First-principles data

Compound  Symmetry  Case  Theory  Remark  Result
W2K4OCl10  Fmmm  Se-on-Cl substitution (SeCl) (3-fold site), 1 in 20  HSEsol  doubtful: the cells may differ in a second way, such as a distortion that only some of them made, so their differences needn't come from the stated change  DOS within ~0.4 eV of EF 0.256 states/eV per atom
Co6Ta2B  Fm-3m  C-on-B substitution (CB), 1 in 4  GGA-PBEsol  -  DOS within ~0.4 eV of EF 0.580 states/eV per atom; near-EF spin polarization -7.16 %; total magnetic moment per cell 1.47 μ_B; largest local magnetic moment (spin contribution) 0.088 μ_B
PtNi3Pd8Co4  R3m  -  r2SCAN meta-GGA  -  DOS within ~0.4 eV of EF 0.969 states/eV per atom; near-EF spin polarization -59.27 %; largest local magnetic moment (spin contribution) 2.096 μ_B
Mg2PtPd  Cmmm  -  MN15-L  -  DOS within ~0.4 eV of EF 0.249 states/eV per atom
GaPdY2  P4/mmm  Si-on-Ga substitution (SiGa), 1 in 8  GGA-PBEsol  -  DOS within ~0.4 eV of EF 0.588 states/eV per atom
InPdTiZr  P4mm  neutral antisite Zr on the In sublattice (ZrIn), 32-atom cell  HSE06 hybrid DFT  -  DOS within ~0.4 eV of EF 0.806 states/eV per atom
Pd3PtTe8  C2/m  neutral antisite Pt on the Pd sublattice (PtPd) (site 1 of 2), 36-atom cell  GGA-PBEsol  -  DOS within ~0.4 eV of EF 0.439 states/eV per atom
Ir3Ti4  P63/m  -  r2SCAN meta-GGA  -  DOS within ~0.4 eV of EF 0.598 states/eV per atom
Ni5Fe3  Cmmm  Mo-on-Fe substitution (MoFe) (next to 4 Fe and 8 Ni), 1 in 12  r²SCAN+rVV10  doubtful  DOS within ~0.4 eV of EF 0.679 states/eV per atom; near-EF spin polarization -49.83 %; total magnetic moment per cell 44.95 μ_B; largest local magnetic moment (spin contribution) 3.107 μ_B
Hf6ScN8  Fm-3m  -  r2SCAN meta-GGA  -  DOS within ~0.4 eV of EF 0.152 states/eV per atom
Ge2MnTe4  R-3m  Bi-on-Mn substitution (BiMn), 1 in 4  r2SCAN meta-GGA  -  DOS within ~0.4 eV of EF 0.390 states/eV per atom; near-EF spin polarization 39.88 %; total magnetic moment per cell 10.55 μ_B; largest local magnetic moment (spin contribution) 4.097 μ_B
Sc8C3Se3O  R-3m  neutral interstitial N (N_i), 30-atom cell  GGA-PBEsol  -  DOS within ~0.4 eV of EF 0.296 states/eV per atom
Pt6ZnSb  P4/mmm  -  DFT-LDA  -  DOS within ~0.4 eV of EF 0.502 states/eV per atom
Al3Ir2  P-3m1  neutral Al monovacancy (VAl) (6-fold site), 45-atom cell  GGA-PBEsol  -  DOS within ~0.4 eV of EF 0.481 states/eV per atom
PdHf7N8  Cm  close pair  HSE12s  -  DOS within ~0.4 eV of EF 0.183 states/eV per atom
Hf5CdSi4  Imma  far pair  HISS  -  DOS within ~0.4 eV of EF 0.390 states/eV per atom
W2Nb2S5Te3  P3m1  neutral antisite Te on the S sublattice (TeS) (site 5 of 5), 36-atom cell  r²SCAN+D3(BJ)-ATM  -  DOS within ~0.4 eV of EF 0.432 states/eV per atom
Mo5W2C7  P-6m2  -  GGA-PBEsol  -  DOS within ~0.4 eV of EF 0.212 states/eV per atom; Voigt–Reuss–Hill shear modulus 271.2 GPa; aggregate Young's modulus Y (VRH) 658.4 GPa; elastic stiffness c11 682.1 GPa; elastic stiffness c12 220.9 GPa; elastic stiffness c13 186.9 GPa
BaScP  P4/nmm  neutral Sc vacancy, 24-atom cell  DFT-LDA  -  DOS within ~0.4 eV of EF 1.066 states/eV per atom
cubic niobium stannide  -  Sr-on-Nb substitution (SrNb), 1 in 24  HSE06 hybrid DFT  -  DOS within ~0.4 eV of EF 0.730 states/eV per atom
Sn3In3Cu4Sb2  Cm  -  HSEsol  -  DOS within ~0.4 eV of EF 0.314 states/eV per atom
Rh3Ti  Pm-3m  Re-on-Ti substitution (ReTi), 12.5% Re  HSE06 hybrid DFT  -  DOS within ~0.4 eV of EF 0.460 states/eV per atom
Pd3Pt5  R-3m  neutral Pt monovacancy (VPt) (site 1 of 3), 32-atom cell  vdW-DF3-opt1  -  DOS within ~0.4 eV of EF 1.605 states/eV per atom
Sc4TeSe3  Pmmm  neutral interstitial O (O_i), 32-atom cell  OFR2  doubtful: the average over energy may be far from the value at the Fermi level itself, and can even change the other way  DOS within ~0.4 eV of EF 0.606 states/eV per atom